Calculated properties

RPBE//rev-vdW-DF2 gives RhP3 (Im-3) (remark: not checked against measurements) a ΔH_f(298 K) from Rh(s) and P(s, black), harmonic approximation of -0.600 eV per atom.
RPBE//rev-vdW-DF2 predicts that cubic titanous fluoride (Pm-3m) (remark: not checked against measurements; open d shells are described poorly without a U) has a harmonic formation enthalpy at 298 K relative to solid Ti and gaseous F2 at 1 bar of -3.236 eV per atom.
rev-vdW-DF2 gives FeB-type hafnium monosilicide a heat of formation at 298 K from harmonic phonons of -0.797 eV per atom.
rev-vdW-DF2 gives hexagonal Zr5Al4 (P63/mcm) a heat of formation at 298 K from harmonic phonons of -0.425 eV per atom.
optB88-vdW//rev-vdW-DF2 gives tetragonal Hf5Si4 (P41212) a heat of formation at 298 K from harmonic phonons of -0.727 eV per atom.
optB88-vdW//rev-vdW-DF2 gives orthorhombic zirconium(II) iodide (Pmn21) (remark: not checked against measurements) a harmonic formation enthalpy at 298 K relative to solid Zr and gaseous I2 at 1 bar of -1.224 eV per atom.
r2SCAN+rVV10//rev-vdW-DF2 predicts that δ-Pd2Al3 (P-3m1) (remark: counts from a falsely ferromagnetic state of an element) has a heat of formation at 298 K from harmonic phonons of -0.789 eV per atom.
r2SCAN+rVV10//rev-vdW-DF2 predicts that ZrB12 (Fm-3m) (remark: not checked against measurements) has a heat of formation at 298 K from harmonic phonons of -0.238 eV per atom.